Calculated properties

1. tetragonal iron zinc silicide (Fe₅Zn₄Si) [P4/mmm]: r2SCAN magnetic moment 1.01 μB per atom